Calculated properties

- YKO2 in #194, at a pressure of 1.5 GPa: PBEsol average volume per atom 18.1 Å3/atom
- Sn7Ge3C2 in #156: PBEsol N(E) within ~0.4 eV of EF 0.287 states/eV per atom
- BiSbS3, nanosheet, ε_biax = -1.6% in plane: r2SCAN (remark: doubtful) electron affinity χ 5.05 eV
- ScCd4 in I4/m: MACE-MPA-0 (machine-learned potential) formation enthalpy -0.11 eV atom⁻¹